Calculated properties

compound, space group, system, method, remark, result
VNiGe, Pnma, "(001) surface, 10.5 Å film", r2SCAN meta-GGA, -, surface energy σ 2.16 J m⁻²
BaPdSn3, -, "film with its surfaces parallel to the (100) planes, slab thickness of about 10 Å", HISS+SOC, -, calculated bandgap 0.00 eV
cubic CaYAuSn(1 1 0), #216, 7.8-Å-thick slab, r2SCAN meta-GGA, -, mean NN distance 3.064 angstrom; geometric slab thickness excluding atomic radii 5.673 angstrom; minimum nearest-neighbour distance 2.897 angstrom
tetragonal Ca2Pt3NiGe4, #115, "neutral Pt vacancy (V_{Pt}) (4-fold site), 30-atom simulation cell, with respect to the elemental phases", r²SCAN+rVV10, -, formation energy 1.56 eV
monoclinic IrBi2(1 1 0), #12, 7.8-Å-thick slab, GGA-PBEsol, -, DOS near EF (about ±0.2 eV) 0.583 states/eV per atom
orthorhombic Ba2YPd3Sb4, #21, "substitutional Ag on the Pd site (Ag_{Pd}) (4-fold site), substitution level 1/9", GGA-PBEsol, -, substitution energy E_sub 0.31 eV
cubic Fr2NbBr6, #225, -, r2SCAN meta-GGA, -, lattice parameter a 10.99 angstrom; density 5.088 g/cm³; mean NN distance 2.875 angstrom; minimum nearest-neighbour distance 2.585 angstrom
hexagonal SrHOI, #186, "substitutional Te on the I site (Te_{I}), substitution level 1/8", GGA-PBEsol, "doubtful: the moment doesn't fit the electron count, so bands are partly filled on this k-mesh", total magnetization of the cell 0.778 μ_B; largest atomic spin magnetic moment 0.402 μ_B